Calculated properties

When a Pbcn HfO2 (001) slab in vacuum (6 cation layers) (indexed on a 4.9 × 5.7 × 5.2 Å cell, bare) is calculated with r2SCAN+rVV10 (remark: the same calculation in HSE06 missed its lab check; the k-mesh can miss a band edge), the IE from the bulk valence band edge (two-face mean) is 7.68 eV.
We ran one-shot HSE06 on r2SCAN+rVV10 orbitals and geometries on an isolated slab with 6 metal-atom layers built from bulk antipolar Pbca Hf0.5Zr0.5O2 in the (010) orientation (indexed on a 10.0 × 5.2 × 5.1 Å cell, Hf and Zr in alternate planes, in-plane lattice relaxed, with areas as cut, bare) (remark: not checked against measurements; the k-mesh can miss a band edge) and found that its ionisation energy on the higher-vacuum-level side is 9.06 eV, its ionisation energy I measured to the lower of the slab's two vacuum levels is 8.22 eV, its EA (higher-vacuum-level surface) is 4.30 eV, its χ (surface with lower E_vac) is 3.46 eV and its calculated band-gap energy (counting any surface states) is 4.77 eV.
When free-standing wz-ZnO(11-20) (bulk space group P6_3mc, thickness of 10 cation layers) (with 1 × (O added as a peroxide) on each face per 29 Å² cell) is calculated with r2SCAN+rVV10 (remark: not checked against measurements; the k-mesh can miss a band edge), the IP (average of both sides) is 6.33 eV, the E_ea averaged over the two sides is 5.14 eV and the calculated band-gap energy (counting any surface states) is 1.19 eV.
When an M-phase (P21/c) ZrO2 (-111) film with 3 layers of metal ions and vacuum on both sides (bare) is calculated with r2SCAN+rVV10 (remark: the same calculation in HSE06 missed its lab check; the k-mesh can miss a band edge), the IE from the bulk valence band edge (two-face mean) is 7.15 eV.